First-principles data

compound & space group & system & theory & remark & result \\
\hline
CuGeLa & #187 & +1.5% biaxial strain parallel to (0001), zero out-of-plane strain & vdW-DF3-opt1 & - & D(E) averaged from about 0.2 eV below to about 0.2 eV above E$_F$ 0.627 states/eV per atom; average electron speed at the Fermi level 2.723 10⁵ m/s; energy relative to the unstrained structure 5.509 meV atom⁻¹; average in-plane stress (tensile positive) 3.197 GPa \\
TiO & P-62m & +1.5% biaxial strain in the (0001) plane & AM05 & doubtful: the average over energy may be far from the value at the Fermi level itself, and can even change the other way & D(E) averaged from about 0.2 eV below to about 0.2 eV above E$_F$ 0.161 states/eV per atom \\
AsCaCuF & #129 & -1% strain applied along the [100] axis & GGA-PBEsol & - & D(E) averaged from about 0.2 eV below to about 0.2 eV above E$_F$ 0.355 states/eV per atom; energy relative to the unstrained structure 0.259 meV atom⁻¹; σ$_{uniaxial}$ (tensile > 0) -0.771 GPa \\
manganese (Mn) & #194 & - & MS2 & - & D(E) averaged from about 0.2 eV below to about 0.2 eV above E$_F$ 1.183 states/eV per atom \\